DFT results

Ti on In's site near the interface of amorphous Al2O3 on amorphous In3GaZn2O8, 2.3 Å into the amorphous In3GaZn2O8 from interface 1 by DFT-r2SCAN (remark: one site in one model; shallow levels aren't counted) -> stable defect charge from VBM to CBM of amorphous In₃GaZn₂O₈ 1 e
O vacancy near the amorphous HfO₂/amorphous In₃GaZn₂O₈ interface, at a depth of 3.9 Å in amorphous In₃GaZn₂O₈ from interface 2, 4-fold coordinated by In by HISS (remark: one site in one model; shallow levels aren't counted; the defect moves or rebonds away from this site; a lower structure may be missing) -> stable defect charge from VBM to CBM of amorphous In₃GaZn₂O₈ 2 e